Ru(10-15)-adsorbed Ru(CH3C(CH2)C(CH2)CH2)(CO)3 by rev-vdW-DF2 (remark: some starts fell apart, so it may be short-lived) -> nearest-neighbour distance from adsorbate Ru to surface Ru 2.67 angstrom, d_min(C–Ru), adsorbate C to surface Ru 2.05 angstrom, d_min(O–Ru), adsorbate O to surface Ru 2.35 angstrom, largest Ru-C bond length inside the adsorbate 2.21 angstrom, longest intra-adsorbate C-C bond length 1.51 angstrom, largest C-O bond length inside the adsorbate 1.26 angstrom